Computed values

compound	system	functional	mixing energy relative to isostructural ZrS3 and HfS3 sheets [meV atom⁻¹]
ordered Hf0.75Zr0.25S3	two-dimensional crystal	PET-OMAD-S+D3(BJ) (machine-learned potential)	0.068